First-principles data

At the r2SCAN meta-GGA level, InNaPd₂ in #65 (ISPIN = 1) shows an enthalpy of formation of -0.39 eV atom⁻¹.
At the r2SCAN+rVV10 level, Cs₂F₆NaSb in #225 shows an enthalpy of formation of -2.85 eV atom⁻¹.
At the DFT (PBEsol) level, H₃NaPt in #221 shows an enthalpy of formation of -0.36 eV atom⁻¹.
According to r2SCAN meta-GGA, CdPbTlY in #47 has an enthalpy of formation of -0.37 eV atom⁻¹.
At the r2SCAN meta-GGA level, AlLiO₄Ti in #91 shows an enthalpy of formation of -3.10 eV atom⁻¹.
According to r2SCAN+rVV10, YAgSb2 in P4/nmm has an enthalpy of formation of -0.72 eV atom⁻¹.
According to r2SCAN meta-GGA, LaPtGe in I41md has an enthalpy of formation of -1.21 eV atom⁻¹.
According to r2SCAN meta-GGA, CuIn₃Pb₂S₇ in #2 (ISPIN = 1) has an enthalpy of formation of -0.64 eV atom⁻¹.
At the r2SCAN+rVV10 level, Sr3ScSbSe3 in P4/mmm shows an enthalpy of formation of -1.98 eV atom⁻¹.
According to r2SCAN+rVV10, Ca₄N₃Pd in #38 has an enthalpy of formation of -0.79 eV atom⁻¹.
At the r2SCAN+rVV10 level, MnSe in #194 shows an enthalpy of formation of -0.92 eV atom⁻¹. In experiments on MnSe (α, Fm-3m), the formation enthalpy is -171.5 kJ/mol (298.15 K).
According to r2SCAN+rVV10, F₆InRb₂Tl in #87 has an enthalpy of formation of -2.77 eV atom⁻¹.